r2SCAN predicts that ordered ZnP0.5Sb1.5 in Cmc2_1 has an E_form of 0.02 eV per atom.
WC predicts that CdHg2ZnTe4 in R3m (remark: doubtful: it includes the strain energy of another functional's geometry) has an E_form of -0.25 eV per atom.
rMS-RPBEl gives Ga2InAgBa in Imm2 (remark: doubtful: it includes the strain energy of another functional's geometry) an E_form of -0.40 eV per atom.
HSE06 gives Zn5Au in Cmmm (remark: doubtful: it includes the strain energy of another functional's geometry) an E_form of -0.07 eV per atom.
HSE06 predicts that PtSrSb in P6_3/mmc has an E_form of -1.07 eV per atom.
HSE06 predicts that InMoO4 in Cmmm (remark: doubtful: it includes the strain energy of another functional's geometry) has an E_form of -1.81 eV per atom.
r2SCAN gives TiCuTlTe3 in P2_1/m an E_form of -0.56 eV per atom.
revTPSS gives TiTaAl6 in C2/m (remark: doubtful: it includes the strain energy of another functional's geometry) an E_form of -0.37 eV per atom.
SevenNet-l3i5 (machine-learned potential) predicts that Fe5GaAl4 in P4/mmm has an E_form of -0.33 eV per atom.
PBEsol predicts that Ni2PdWGe2 in P4mm has an E_form of -0.18 eV per atom.
MACE-MPA-0 (machine-learned potential) gives SnSc2Sb in Cmcm an E_form of -0.77 eV per atom.
vdW-DF3-opt2 gives Sn6BiPt in R-3 an E_form of -0.10 eV per atom.